the reactant complex of the gas-phase ligand exchange Ni(acac)2 + Si2H6 → NiH(acac) + CH3C(O)CHC(CH3)OSiH2SiH3, triplet; acac: acetylacetonate by ωB97X-D3(BJ) -> Hirshfeld partial charge summed over the first reactant's atoms 0.02 e, fragment spin population of reactant 1 1.96
cobalt metal (Co) (P6₃/mmc, hexagonal), brittle cleavage parallel to the (101̄1) crystallographic plane by DFT (PBEsol) (remark: this method missed its lab check; leaves out plastic flow and lattice trapping) -> mode I critical stress intensity factor from the Griffith criterion, minimized over crack-front directions 1.37 MPa m^0.5, mode I critical stress intensity factor from the Griffith criterion, maximized over crack-front directions 1.43 MPa m^0.5
amorphous In-Zn-O with In:Zn = 2:1, O atom (bonded to 1 In and 3 Zn; to 2 In and 3 Zn without the defect; 2.81 Å from the defect) at an O vacancy (charge +2; the missing O was bonded to 1 In and 3 Zn; nearest metals Zn at 1.8 Å, Zn at 2.0 Å, In at 2.7 Å, Zn at 2.7 Å and In at 3.3 Å) by HSE06 on r²SCAN geometries (remark: such values missed their lab check; a learned potential made the glass) -> C_Q(¹⁷O) 2.41 MHz
unpassivated (101̄0) face of wurtzite ZnO, ordered monolayer of the thiol C6H5F9S (R-SH → RS* + H*, R = 1H,1H,2H,2H-perfluorohexyl, H* on a surface anion), 2.39 molecules per square nanometre, with 2 in the computational cell by r²SCAN+rVV10 on rev-vdW-DF2 geometries (remark: not checked against measurements) -> reaction energy per molecule relative to the uncoated surface and gas-phase molecules (negative = favorable) -2.63 eV
added Y atom in a-Ir₄₅Ta₅₅, optimized from starting points in the largest free-volume pockets, avg. over sites by DFT (r2SCAN) (remark: a learned potential made the glass) -> atoms-in-molecules (AIM) charge on Y at the saddle of the easiest diffusion jump 1.45 e, Bader volume of Y at the transition state of the easiest hop 14.0 Å^3, local moment on the Y atom at the top of the lowest migration barrier 0 Bohr magnetons, shortest interatomic distance to Y at the saddle point of the minimum-barrier jump 2.64 angstrom
monoclinic zirconium(IV) oxide, technetium atom occupying a zirconium lattice site, charge 0, spin 3/2, about C1 symmetry, nucleus: Zr with 7 O at 2.05 to 2.26 Å, 3.19 Å from the atom with the most spin by r²SCAN on HSE06 geometries (remark: not checked against measurements) -> ⁹¹Zr quadrupole coupling constant C_Q -19.9 MHz
hafnium diboride (HfB₂) (P6/mmm, hexagonal), carbon interstitial, most stable position, C coordination: 2 B by DFT (r2SCAN) -> minimum C-B distance 1.39 angstrom, shortest distance from C to any B site of the undistorted host lattice 0.90 angstrom
Sn at the hcp Ru (213̄1) twin grain boundary, solute on the Ru site 0.2 Å away from the interface plane, boundary area of 0.93 nm² per solute atom by DFT (r2SCAN) (remark: this method missed its lab check) -> segregation energy ΔE_seg from a bulk Ru substitutional site (negative if bound) -0.93 eV
nickel monoaluminide (NiAl) (Pm3̄m, cubic), shear plane (001), shear direction [100], remaining stresses zero by DFT (r2SCAN) -> effective elastic constant of the slowest sound wave at shear strain γ = 14% 15.3 GPa, effective elastic constant of the slowest sound wave at shear strain γ = 17.5% 6.6 GPa
bare W(110), ordered monolayer of the thiol C11H25NS (R-SH → RS* + ½ H2, R = 11-aminoundecyl), 4.04 molecules per nm², 2 per cell by r²SCAN+rVV10 on rev-vdW-DF2 geometries (remark: this kind of calculation missed its lab check; such changes were mostly too negative) -> coating-induced work function change -2.67 eV
amorphous In-Ga-Zn oxide (In:Ga:Zn = 1:4:1), Ga atom (bonded to 4 O at 1.82 to 1.86 Å) (the higher in coupling of 2 such), defect-free, quenched sample 7 by DFT (r2SCAN) (remark: such values missed their lab check; a learned potential made the glass) -> ⁷¹Ga quadrupole coupling constant (C_Q) 9.4 MHz, quadrupole asymmetry parameter η 0.48
Si(111) slab bearing a single chemisorbed OH on every top-layer atom, band of the O-H stretch of OH bonded to Si (5 modes per cell) at the reacting site before the step O-H* + SiMe3(NMe2) → O-SiMe3* + HNMe2, in-plane cell area of 1.2 nm² by rev-vdW-DF2 (remark: an idealized termination) -> intensity-weighted band center in the harmonic approximation 3633 cm⁻¹
aqueous-phase scission of the Si–Si bond in Si(OH)₃-Si(OH)₃ (a molecular model of silicon) by HF, 3 additional explicit water molecules, 1 M etchant, associative mechanism by r²SCAN-D4/SMD//B3LYP-D4 (remark: this method missed its lab check) -> product-complex free energy at 25 °C, referenced to the free reactants -137.3 kJ mol⁻¹
clean AlN(101̄0) slab, surface N atom (bonded to 3 Al, and to Hf of the adsorbate; level with the adsorbate-free surface's top heavy atom) beside reacted Hf(NEtMe)4 (split into C9H24HfN3 (on Al and N) and C3H8N (on Al)), areal coverage of 0.59 per square nanometer by r²SCAN+rVV10 (remark: other products may be lower) -> N-Al bond length (min) 1.88 angstrom, maximum N–Al bond length 1.90 angstrom, r(N_surf–Hf_ads) 2.14 angstrom
rutile tin(IV) oxide (P4₂/mnm, tetragonal), zinc–nitrogen complex (Zn(Sn)–N(O)), charge +2, spin 1/2, about C1 symmetry, nucleus: Sn with 6 O at 2.03 to 2.21 Å, 3.06 Å from the atom with the most spin by PBEsol on HSE06 geometries -> site spin magnetisation (Voronoi-cell integration) 0.012 electrons
reaction Cu(P(CH3)3)(acac)(g) + 3/2 [Al(N(CH3)2)3]2(g) → CuAl2(s) + Al(N(CH3)2)2(acac)(g) + P(CH3)3(g) + 7/2 HN(CH3)2(g) + 7/2 CH3NCH2(g), acac: acetylacetonate by ωB97M-V with measured sublimation enthalpies and rev-vdW-DF2's formation energy of the solid (remark: this method missed its lab check) -> reaction enthalpy ΔH at T = 298 K 6.56 eV
niobium(III) nitride (NbN) (P6̄m2, hexagonal), tantalum atom occupying a niobium lattice site by optB86b-vdW on r²SCAN geometries (remark: not checked against measurements) -> Ta impurity formation energy, referenced to bulk Ta and bulk Nb -0.02 eV
beta-gallium sesquioxide, germanium–carbon complex (Ge(Ga)–C(O)), ground-state configuration in each charge state by hybrid DFT (HSE06) (remark: the supercell may bias an open shell's anisotropy; its two charges lie on unlike sites or axes; not checked against measurements) -> thermodynamic transition level ε(0/-1) relative to the valence band maximum at a hydrostatic volumetric strain of -1.5% 3.476 eV, thermodynamic transition level ε(0/-1) relative to the valence band maximum at a hydrostatic volumetric strain of +1.5% 3.326 eV, defect level E(0/-1) − E_v, (001) biaxial strain of -2% 3.462 eV, defect level E(0/-1) − E_v, (001) biaxial strain of +2% 3.249 eV, defect level E(0/-1) − E_v, uniaxially stressed along [100] to -1% strain 3.445 eV, defect level E(0/-1) − E_v, uniaxially stressed along [100] to +1% strain 3.354 eV
shorted capacitor of monoclinic (P21/c) Hf₀.₅Zr₀.₅O₂ (001) between Ta-ended TaN(111) electrodes, 8 cation planes thick, ordered alloy, clamped to the polar phase's lattice, twofold axis a along the polar phase's long axis, rock-salt TaN strained to fit the film, abrupt single-domain model by RPBE on r²SCAN+rVV10 geometries (remark: not checked against measurements; an electrode reconstructed in the reference capacitor) -> change in the capacitor's total energy on going from the polar film to this phase -39 meV per formula unit, interface and electrostatic-field part of the energy difference from the polar capacitor 0.34 J/m^2
5-atom gold cluster on oxygen-covered Mo(110) (1/2 monolayer, three-fold hollows, 2×1), most favorable stacked or standing-up configuration by r²SCAN+rVV10 -> r_min(Au-Au) within the cluster 2.64 angstrom, minimum distance to surface Mo atoms 2.71 angstrom, sum of the Bader charges of the cluster atoms -1.01 e, sum of the Hirshfeld spin moments of the cluster atoms 0.0 Bohr magnetons, metal–support adhesion energy of the whole cluster, with the free cluster held in its adsorbed shape (positive if bound) 7.47 eV
bixbyite diindium trioxide, nitrogen–aluminum complex (N(O)–Al(In)), charge +2, spin 1/2, on the In site with 6 O at a mean 2.19 Å, about C1 symmetry, nucleus: In with 5 O at 2.16 to 2.19 Å and 1 N at 2.53 Å, 2.53 Å from the atom with the most spin by PBEsol on HSE06 geometries (remark: the isotropic part lacks core polarization) -> ¹¹⁵In isotropic hyperfine constant -94.5 MHz, anisotropic ¹¹⁵In hyperfine interaction constant b (A∥ = a + 2b) -1.82 MHz
β-Si3N4(0001) with 6.0 NH2 and 6.0 NH per nm², band of the symmetric N-H stretch of weakly hydrogen-bonded NH2 bonded to Hf and Si (one mode per cell) at the reacting site after the step N-H* + HfBr4 → N-HfBr3* + HBr, 1.5 nm² cell by DFT (PBEsol) (remark: not checked against measurements; the product may have lower forms; rough, from few k-points) -> in-plane IR intensity per cell (x + y) 120 km/mol
homogeneous gas-phase protolytic reaction between SiBr(NH₂)₃ and NH₃ producing Si(NH₂)₄ and HBr by ωB97X-D3(BJ) -> r(Si–N) for the bond formed in the first product 1.72 angstrom, BO_Mayer(Si–N) of the new bond in product 1 1.18, Hirshfeld atomic charge of silicon in product 1 0.46 e, r(H–Br) for the bond formed in the second product 1.42 angstrom, Mayer bond order of the new H-Br bond in the second product 0.99
Ge(110) with adsorbed H covering the rest of the surface, band of the Si-H stretch of SiH2 bonded to C and Ge (2 modes per cell) at the reacting site after the step SiH3CH3(g) → SiH2CH3* + H* (at two bonded surface atoms (bare Ge and bare Ge)), in-plane cell area of 1.4 nm² by r²SCAN+rVV10 (remark: not checked against measurements; the product may have lower forms) -> IR intensity per cell from the dynamic dipole normal to the surface 3.9 km/mol
zirconium(IV) carbide (ZrC) (Fm3̄m, cubic), diffusion of interstitial silicon by RPBE on r²SCAN geometries (remark: not checked against measurements) -> E_m (3D) 2.10 eV, dissolution energy of Si at the rate-limiting saddle point (reference: bulk silicon) 6.89 eV
titanium monosilicide (TiSi) (Pnma, orthorhombic), manganese atom occupying a silicon lattice site by DFT (r2SCAN) (remark: not checked against measurements) -> Mn impurity formation energy, referenced to bulk Mn and bulk Si 2.03 eV
amorphous Ga-Zn oxide (Ga:Zn = 2:1), O atom (bonded to 2 Ga and 2 Zn; 2.73 Å from the defect) at an O vacancy holding one H (charge +1; as H on metal; the missing O was bonded to 2 Ga and 1 Zn; nearest metals Ga at 1.6 Å, Zn at 1.9 Å, Ga at 2.1 Å, Zn at 3.4 Å and Zn at 3.7 Å) by LAK on r²SCAN geometries (remark: such values missed their lab check; a learned potential made the glass) -> C_Q(¹⁷O) 5.24 MHz
hafnon (hafnium(IV) silicate), hydrogen–aluminum complex (Hᵢ–Al(Si)), charge +1, spin 1/2, about C1 symmetry, nucleus: O with 1 Si at 1.63 Å and 2 Hf at 2.12 to 2.33 Å, 2.67 Å from the atom with the most spin by r²SCAN on HSE06 geometries -> quadrupolar coupling constant χ of oxygen-17 2.83 MHz, site spin magnetisation (Voronoi-cell integration) 0.075 electrons
HfO₂(1̄11) (monoclinic, hydroxylated, 2.3 terminal OH nm⁻² + 2.3 bridging OH nm⁻²), C atom (in C9H17HfN2O3; bonded to H, 2 C and Hf; one of 5 alike) of the adsorbed product of the step O-Hf(C5H5)(NMe2)2* + O3 → O-Hf(C5H5)(NMe2)(NMeCH2-OOOH)* (earlier: HfCp(NMe2)3 binds at O-H and loses NMe2 as HNMe2), areal coverage of 0.76 per square nanometer by HSE06 ΔSCF on r²SCAN+rVV10 geometries (remark: not checked against measurements; the product may have lower forms) -> C 1s ΔBE relative to C bound to H, 2 C and Hf in gaseous CpHf[N(CH3)2]3 -0.25 eV
the gas-phase reaction HfCp2Cl2 + Si(NH2)4 → Hf(NHSi(NH2)3)Cp2Cl + HCl, second reactant: a molecular model of an amino group; surface modeled: silicon nitride by PBE0-D3(BJ)//ωB97X-D3(BJ) (remark: not checked against measurements) -> 298 K reaction enthalpy 82.9 kJ mol⁻¹
a free-standing (111) film of 4 cation layers cut from brookite (Pbca) TiO2, indexed on a 9.2 × 5.4 × 5.1 Å cell, with 4 HF taken up on each face per 74 Å² cell by one-shot HSE06 on r²SCAN+rVV10 orbitals and geometries (remark: not checked against measurements; sensitive to the arrangement of H; one-shot gaps come out too wide in this compound; the k-mesh can miss a band edge) -> EA (bulk band edge, mean of both faces) 4.54 eV
initially bare Cu(111), then modified (added O: 9.1 per nm²), recoil ejection of CuO from the surface, kick along the outward normal to the group CuO as a whole with ligands that it shared with its neighbours, which has 6 Cu-Cu, 1 Cu-O and 2 O-Cu bonds to the surface and whose Cu lies 0.75 Å below the highest atom, 0.66 nm² cell at 0 K, one trajectory after a recoil of 11.09 eV by r²SCAN molecular dynamics (remark: may be off, as the trajectory didn't conserve energy well) -> outward z-displacement of CuO at time 10.03 fs 0.510 angstrom, outward z-displacement of CuO at time 21.1 fs 1.03 angstrom, outward z-displacement of CuO at time 32.97 fs 1.52 angstrom, outward z-displacement of CuO at time 48.4 fs 2.08 angstrom, outward z-displacement of CuO at time 63.94 fs 2.55 angstrom, outward z-displacement of CuO at time 81.58 fs 3.00 angstrom